DFT results

1. amorphous InGaZnO4 of low density (5.53 g/cm³), O atom (bonded to 1 Ga and 2 Zn; 3.05 Å from the defect) at interstitial H (charge +1; as a hydroxyl; nearest metals Ga at 2.4 Å, In at 2.7 Å, Ga at 2.8 Å, Zn at 2.9 Å and In at 3.5 Å): r2SCAN (remark: such values missed their lab check; a learned potential made the glass) C_Q (e²qQ/h) of ¹⁷O 5.65 MHz, EFG tensor asymmetry 0.20